Computed values

compound & symmetry & system & method & remark & result \\
\hline
In3Pd2Sc3(10-10) surface & P-62m & 12.8 Å film & HISS & - & average DOS within approximately ±0.2 eV of the Fermi level 0.559 states/eV per atom \\
GaCuBr4 & I-4 & - & SevenNet-0 (machine-learned potential) & - & Hill shear modulus 4.35 GPa; VRH-averaged elastic modulus E 10.54 GPa; C11 10.44 GPa; C12 0.75 GPa; C13 6.15 GPa; C33 12.70 GPa \\
SnPdTi6 & Pm-3 & point defect V(Ti)^0, 32-atom cell & r2SCAN+D3(BJ)-ATM+SOC & - & average DOS within approximately ±0.4 eV of the Fermi level 1.200 states/eV per atom \\
delta′-Ti2N & - & point defect Rh(Ti), 1 in 20 & vdW-DF2 & doubtful: it includes the strain energy of another functional's geometry & ΔE_sub 1.94 eV \\
Ca2SCl2 & R-3m & - & MACE-MPA-0+D3(BJ) (machine-learned potential) & - & ΔE_f -2.50 eV atom⁻¹ \\
AlAgY & P-6m2 & - & AM05 & - & average DOS within approximately ±0.4 eV of the Fermi level 0.632 states/eV per atom \\
SnLaMg(100) surface & P4/nmm & 18.4 Å film & r2SCAN+SOC & - & average DOS within approximately ±0.2 eV of the Fermi level 0.794 states/eV per atom \\
GaIn6Sb7 & P1 & point defect Sb(In)^0 (site 5 of 6), 28-atom cell, from the pure elements & TM & doubtful: it includes the strain energy of another functional's geometry & formation enthalpy 1.36 eV \\